Task: estimate the harmonic transition-state theory on RPBE//rev-vdW-DF2 result for Al(acac)I* → Al(acac)* + I* on the Al/Rh-terminated RhAl(110) surface (acac: acetylacetonate) (remark: a pose with a barely broken bond is lower; an earlier saddle may be higher).
Answer: log10 of the forward rate coefficient in s⁻¹ at 200 °C 13.0, log10 of the forward rate coefficient in s⁻¹ at 300 °C 13.1 and log10 of the forward rate coefficient in s⁻¹ at 400 °C 13.1

Q: What does harmonic transition-state theory on optB88-vdW//rev-vdW-DF2 give for the reaction W(OH)F4* + H* → WF4* + H2O* on W(110) (remark: the same calculation in rev-vdW-DF2 missed its lab check on barriers; the saddle is only one stage's, and another may be higher; DFT didn't follow the whole path)?
A: The log10(kf/s⁻¹) at 200 °C, per site at unit coverages is -6.2, the log10(kf/s⁻¹) at 300 °C, per site at unit coverages is -2.8, the log10(kf/s⁻¹) at 400 °C, per site at unit coverages is -0.4 and the log10 kb (s⁻¹ per site, unit coverages) at 300 °C is 4.4.